Calculations on YSc2N in R-3m with vdW-DF3-opt2 yield a density of states within about 0.4 eV of the Fermi level of 0.996 states/eV per atom.
With r²SCAN, we obtain for a neutral missing carbon atom (Va_C) (site 1 of 2) in Ti₃VC₃ in Cmcm (28 atoms/cell) (remark: doubtful: the average over energy may be far from the value at the Fermi level itself, and can even change the other way) a density of states within about 0.4 eV of the Fermi level of 0.459 states/eV per atom.
Calculations on a gallium-on-tin substitution (GaSn) in CaPtSn in P31m (1/9 substitution) with r2SCAN+SOC yield a density of states within about 0.4 eV of the Fermi level of 0.435 states/eV per atom.
Calculations on Mn3TeO8 in C2/m with optB86b-vdW (remark: not the ground state) yield a density of states within about 0.4 eV of the Fermi level of 0.325 states/eV per atom and a spin polarisation near the Fermi level of 29.61 %.
Calculations on a lead-on-bismuth substitution (PbBi) in Ba₅Bi₂P in P1̄ (1/8 substitution) with GGA-PBEsol yield a density of states within about 0.4 eV of the Fermi level of 0.580 states/eV per atom.
Calculations on a neutral missing lanthanum atom (VLa) (next to 4 La and 12 Ni) in La₃ScNi₈ in Cm (36 atoms/cell) with GGA-PBEsol yield a density of states within about 0.4 eV of the Fermi level of 0.707 states/eV per atom.
With HSE, we obtain for Hf₄Bi₅Sb₃ in Fmm2 (remark: doubtful) a density of states within about 0.4 eV of the Fermi level of 0.298 states/eV per atom.
Calculations on the neutral carbon interstitial (Cᵢ) in Mg₆GaSn in P4/mmm (32 atoms/cell) with GGA-PBEsol yield a density of states within about 0.4 eV of the Fermi level of 0.375 states/eV per atom.
With GGA-PBEsol, we obtain for Zr₂InAl in P4/mmm a density of states within about 0.4 eV of the Fermi level of 0.671 states/eV per atom.
Calculations on Ge substituting for Ga (4-fold site) in Ca2AgGa3Al4 in C222 (1 in 9) with HSE03 yield a density of states within about 0.4 eV of the Fermi level of 0.234 states/eV per atom.
Calculations on Sc₆Al₂CO in Fm3̄m with HSE yield a density of states within about 0.4 eV of the Fermi level of 0.396 states/eV per atom.
Calculations on a tungsten-on-zirconium substitution (W_Zr) in Zr₂VFe₃ in R3̄m (1/8 substitution) with r2SCAN+rVV10 (remark: doubtful) yield a density of states within about 0.4 eV of the Fermi level of 0.770 states/eV per atom, a spin polarisation near the Fermi level of 18.10 %, a net spin moment of the cell of 17.56 μB and a largest spin moment on one atom of 2.404 μB.